First-principles data

Q: What does r²SCAN + T-matrix and Boltzmann transport give for Pd at the Ga position (PdGa) in β-Ga2O3 (1×10²⁰ cm⁻³ defects of charge +1 on octahedral gallium sites, 300 K, within the RTA, free-carrier scattering omitted) (remark: this method missed its lab check on dopants that give free carriers; the defect's scattering is probably a little low)?
A: The frequency below which phonons contribute 50% of κ_L is 2.2 THz and the MFP at the 50% point of the phonon thermal conductivity accumulation function is 83 nm.

Task: estimate the PBEsol (partly with r²SCAN force constants) + T-matrix and Boltzmann transport result for Pt at the Zn position (PtZn) in ZnO (neutral, 2 unpaired electrons, Pt relaxed off the site, 1e20 defects/cm³, 300 K, relaxation-time approximation) (remark: the same calculation in r2SCAN missed its lab check; leaves out scattering by the defect's spin or reorientation; sensitive to a small gap between the defect's levels).
Answer: frequency below which phonons contribute 50% of κ_L 2.8 THz and MFP at the 50% point of the phonon thermal conductivity accumulation function 33 nm